First-principles data

[r2SCAN] NbRuAs (F-43m): number of electrons in occupied 4d states per Nb atom = 4.1, occupied Nb 4d band centre relative to the VBM = -2.33 eV, number of electrons in occupied 4d states per Ru atom = 7.4, occupied Ru 4d band centre relative to the VBM = -2.59 eV, number of electrons in occupied 4s states per As atom = 1.5, occupied As 4s band centre relative to the VBM = -11.70 eV
[r2SCAN+rVV10] Tl3Cr2PuSe6 (#12): number of electrons in occupied 6s states per Tl atom = 1.8, DOS-weighted average of E − E_F over occupied Tl 6s states = -5.42 eV, number of electrons in occupied 6p states per Tl atom = 1.0, number of electrons in occupied 3d states per Cr atom = 4.7, DOS-weighted average of E − E_F over occupied Cr 3d states = -2.66 eV, number of electrons in occupied 6d states per Pu atom = 2.1
[r2SCAN] Sr2In7Sn (#115): number of electrons in occupied 5s states per In atom = 1.1, DOS-weighted average of E − E_F over occupied In 5s states = -5.94 eV, number of electrons in occupied 5p states per In atom = 2.3, DOS-weighted average of E − E_F over occupied In 5p states = -3.16 eV, number of electrons in occupied 5s states per Sn atom = 1.5, DOS-weighted average of E − E_F over occupied Sn 5s states = -7.24 eV
[r2SCAN] Rb3AuSi4 (#59): number of electrons in occupied 4p states per Rb atom = 6.0, occupied Rb 4p band centre relative to the VBM = -12.18 eV, number of electrons in occupied 5d states per Au atom = 9.6, occupied Au 5d band centre relative to the VBM = -4.54 eV, number of electrons in occupied 3p states per Si atom = 3.0, occupied Si 3p band centre relative to the VBM = -2.37 eV
[r2SCAN] ordered La3In0.75Ga0.25 (#123): number of electrons in occupied 5d states per La atom = 2.3, DOS-weighted average of E − E_F over occupied La 5d states = -1.05 eV, number of electrons in occupied 4f states per La atom = 0.1, DOS-weighted average of E − E_F over occupied La 4f states = -0.75 eV, number of electrons in occupied 5s states per In atom = 1.2, DOS-weighted average of E − E_F over occupied In 5s states = -5.16 eV
[r2SCAN] Bi6O8S (R-3): number of electrons in occupied 6s states per Bi atom = 1.7, occupied Bi 6s band centre relative to the VBM = -8.61 eV, number of electrons in occupied 6p states per Bi atom = 1.5, occupied Bi 6p band centre relative to the VBM = -3.47 eV, number of electrons in occupied 2p states per O atom = 5.0, occupied O 2p band centre relative to the VBM = -2.66 eV
[r2SCAN] FePt4ZnGa2 (#123): number of electrons in occupied 3d states per Fe atom = 6.5, DOS-weighted average of E − E_F over occupied Fe 3d states = -3.74 eV, number of electrons in occupied 5d states per Pt atom = 9.1, DOS-weighted average of E − E_F over occupied Pt 5d states = -3.87 eV, number of electrons in occupied 3d states per Zn atom = 10, DOS-weighted average of E − E_F over occupied Zn 3d states = -7.83 eV
[r2SCAN+rVV10] Ca5Al2Sb6 (#55): number of electrons in occupied 3p states per Al atom = 2.1, number of electrons in occupied 5s states per Sb atom = 1.7, occupied Sb 5s band centre relative to the VBM = -9.18 eV, number of electrons in occupied 5p states per Sb atom = 4.3, occupied Sb 5p band centre relative to the VBM = -2.25 eV
[r2SCAN+rVV10] C7H6BrCl (#33): number of electrons in occupied 2p states per C atom = 3.1, number of electrons in occupied 1s states per H atom = 0.7, occupied H 1s band centre relative to the VBM = -5.86 eV, number of electrons in occupied 4p states per Br atom = 5.1, occupied Br 4p band centre relative to the VBM = -2.35 eV, number of electrons in occupied 3p states per Cl atom = 5.2
[r2SCAN] BaRh2B2N (#139): number of electrons in occupied 5p states per Ba atom = 5.8, DOS-weighted average of E − E_F over occupied Ba 5p states = -12.32 eV, number of electrons in occupied 4d states per Rh atom = 8.3, DOS-weighted average of E − E_F over occupied Rh 4d states = -2.13 eV, number of electrons in occupied 2p states per B atom = 2.1, DOS-weighted average of E − E_F over occupied B 2p states = -4.19 eV
[r2SCAN] Ba6Rh2Pd (#162): number of electrons in occupied 5p states per Ba atom = 6.0, DOS-weighted average of E − E_F over occupied Ba 5p states = -13.90 eV, number of electrons in occupied 4d states per Rh atom = 9.1, DOS-weighted average of E − E_F over occupied Rh 4d states = -1.57 eV, number of electrons in occupied 4d states per Pd atom = 9.7, DOS-weighted average of E − E_F over occupied Pd 4d states = -2.50 eV
[r2SCAN+U+rVV10] TlFe2SnCl8 (#1): number of electrons in occupied 6s states per Tl atom = 2.0, occupied Tl 6s band centre relative to the VBM = -3.54 eV, number of electrons in occupied 6p states per Tl atom = 0.7, number of electrons in occupied 3d states per Fe atom = 6.0, occupied Fe 3d band centre relative to the VBM = -4.92 eV, number of electrons in occupied 5s states per Sn atom = 1.9
[r2SCAN+rVV10] ordered Na0.5Li0.5AgI2 (#82): number of electrons in occupied 4d states per Ag atom = 10, occupied Ag 4d band centre relative to the VBM = -2.52 eV, number of electrons in occupied 5p states per I atom = 5.6, occupied I 5p band centre relative to the VBM = -1.82 eV
[r2SCAN+rVV10] C9H24Cl2N2O (#2): number of electrons in occupied 2p states per C atom = 3.0, occupied C 2p band centre relative to the VBM = -4.31 eV, number of electrons in occupied 1s states per H atom = 0.7, occupied H 1s band centre relative to the VBM = -4.95 eV, number of electrons in occupied 2p states per O atom = 4.8, occupied O 2p band centre relative to the VBM = -3.12 eV
[r2SCAN+U] Tl2Cu3RuF12 (C2/m): number of electrons in occupied 4d states per Ru atom = 5.6, occupied Ru 4d band centre relative to the VBM = -4.03 eV, number of electrons in occupied 2p states per F atom = 5.6, occupied F 2p band centre relative to the VBM = -4.81 eV
[r2SCAN] LaPd9Zn3 (C2/m): number of electrons in occupied 5d states per La atom = 2.0, DOS-weighted average of E − E_F over occupied La 5d states = -2.85 eV, number of electrons in occupied 4f states per La atom = 0.2, DOS-weighted average of E − E_F over occupied La 4f states = -2.14 eV, number of electrons in occupied 4d states per Pd atom = 9.4, DOS-weighted average of E − E_F over occupied Pd 4d states = -2.60 eV
[r2SCAN+rVV10] KLaHgBr6 (#163): number of electrons in occupied 3p states per K atom = 6.0, occupied K 3p band centre relative to the VBM = -11.74 eV, number of electrons in occupied 5d states per La atom = 1.6, number of electrons in occupied 4f states per La atom = 0.2, occupied La 4f band centre relative to the VBM = -0.73 eV, number of electrons in occupied 5d states per Hg atom = 10
[r2SCAN] La5Ga2Al (#140): number of electrons in occupied 4p states per Ga atom = 2.2, DOS-weighted average of E − E_F over occupied Ga 4p states = -1.36 eV, number of electrons in occupied 3p states per Al atom = 2.2, DOS-weighted average of E − E_F over occupied Al 3p states = -1.13 eV
[r2SCAN] SnB2O3F2 (#157): number of electrons in occupied 2p states per O atom = 4.9, occupied O 2p band centre relative to the VBM = -4.21 eV, number of electrons in occupied 2p states per F atom = 5.5, occupied F 2p band centre relative to the VBM = -4.59 eV
[r2SCAN+rVV10] C18H24N4O8S2 (#2): number of electrons in occupied 2p states per N atom = 3.6, occupied N 2p band centre relative to the VBM = -6.39 eV, number of electrons in occupied 3p states per S atom = 1.5, occupied S 3p band centre relative to the VBM = -6.70 eV
[r2SCAN] Ag2Rh2TiS6 (#12): number of electrons in occupied 4d states per Ag atom = 9.8, occupied Ag 4d band centre relative to the VBM = -3.56 eV, number of electrons in occupied 4d states per Rh atom = 7.8, occupied Rh 4d band centre relative to the VBM = -2.73 eV, number of electrons in occupied 3d states per Ti atom = 2.5, occupied Ti 3d band centre relative to the VBM = -3.36 eV
[r2SCAN+rVV10] C7H12Li2O11S (#2): number of electrons in occupied 3p states per S atom = 1.3, occupied S 3p band centre relative to the VBM = -7.49 eV
[r2SCAN] PdIn4Ga (#141): number of electrons in occupied 4d states per Pd atom = 9.3, DOS-weighted average of E − E_F over occupied Pd 4d states = -3.53 eV, number of electrons in occupied 5s states per In atom = 1.1, DOS-weighted average of E − E_F over occupied In 5s states = -5.42 eV, number of electrons in occupied 5p states per In atom = 1.8, DOS-weighted average of E − E_F over occupied In 5p states = -3.51 eV
[r2SCAN] ScPd2Ge3 (#139): number of electrons in occupied 3d states per Sc atom = 1.8, DOS-weighted average of E − E_F over occupied Sc 3d states = -1.75 eV, number of electrons in occupied 4d states per Pd atom = 9.2, DOS-weighted average of E − E_F over occupied Pd 4d states = -3.99 eV, number of electrons in occupied 4s states per Ge atom = 1.4, DOS-weighted average of E − E_F over occupied Ge 4s states = -8.98 eV
[r2SCAN+rVV10] Rb2LiSbS4 (#70): number of electrons in occupied 4p states per Rb atom = 6.0, occupied Rb 4p band centre relative to the VBM = -10.28 eV, number of electrons in occupied 5s states per Sb atom = 1.3, occupied Sb 5s band centre relative to the VBM = -10.46 eV, number of electrons in occupied 5p states per Sb atom = 2.6, number of electrons in occupied 3p states per S atom = 4.9
[r2SCAN+rVV10] C12H16ClN (#4): number of electrons in occupied 2p states per C atom = 2.9, occupied C 2p band centre relative to the VBM = -4.05 eV, number of electrons in occupied 1s states per H atom = 0.7, occupied H 1s band centre relative to the VBM = -5.23 eV, number of electrons in occupied 2p states per N atom = 3.5, occupied N 2p band centre relative to the VBM = -6.98 eV
[r2SCAN] SrEuCu2Sn4 (Amm2): number of electrons in occupied 5d states per Eu atom = 1.7, DOS-weighted average of E − E_F over occupied Eu 5d states = -2.94 eV, number of electrons in occupied 4f states per Eu atom = 6.9, DOS-weighted average of E − E_F over occupied Eu 4f states = -0.35 eV, number of electrons in occupied 3d states per Cu atom = 9.7, DOS-weighted average of E − E_F over occupied Cu 3d states = -3.38 eV
[r2SCAN] Hf5RuZn4 (#123): number of electrons in occupied 5d states per Hf atom = 3.4, DOS-weighted average of E − E_F over occupied Hf 5d states = -2.29 eV, number of electrons in occupied 4d states per Ru atom = 7.3, DOS-weighted average of E − E_F over occupied Ru 4d states = -3.10 eV, number of electrons in occupied 3d states per Zn atom = 9.9, DOS-weighted average of E − E_F over occupied Zn 3d states = -7.54 eV
[r2SCAN] VMo2Si6 (#21): number of electrons in occupied 3d states per V atom = 4.3, DOS-weighted average of E − E_F over occupied V 3d states = -2.07 eV, number of electrons in occupied 4d states per Mo atom = 5.7, DOS-weighted average of E − E_F over occupied Mo 4d states = -3.27 eV, number of electrons in occupied 3p states per Si atom = 2.7, DOS-weighted average of E − E_F over occupied Si 3p states = -5.01 eV
[r2SCAN] Sr5Mg4Ga (P4/mmm): number of electrons in occupied 4s states per Ga atom = 1.7, DOS-weighted average of E − E_F over occupied Ga 4s states = -5.61 eV, number of electrons in occupied 4p states per Ga atom = 2.9, DOS-weighted average of E − E_F over occupied Ga 4p states = -1.03 eV
[r2SCAN] Co2Ru2Ir5 (#2): number of electrons in occupied 3d states per Co atom = 7.7, DOS-weighted average of E − E_F over occupied Co 3d states = -2.54 eV, number of electrons in occupied 4d states per Ru atom = 7.2, DOS-weighted average of E − E_F over occupied Ru 4d states = -3.27 eV, number of electrons in occupied 5d states per Ir atom = 7.8, DOS-weighted average of E − E_F over occupied Ir 5d states = -3.90 eV
[r2SCAN] ScTa6Sn6 (#191): number of electrons in occupied 5p states per Sn atom = 2.8, DOS-weighted average of E − E_F over occupied Sn 5p states = -3.19 eV